Computed values

Calculations on an O atom (bonded to 1 In, 1 Ga and 1 Zn; 2.11 Å from the defect) at interstitial H (charge +1; as a hydroxyl; nearest metals Zn at 2.4 Å, Zn at 2.5 Å, Zn at 2.7 Å, Zn at 2.8 Å and Ga at 3.1 Å) in amorphous In-Ga-Zn oxide (In:Ga:Zn = 3:1:2) with LAK on r2SCAN geometries (remark: such values missed their lab check; a learned potential made the glass) yield a ¹⁷O quadrupole coupling constant (C_Q) of 4.06 MHz.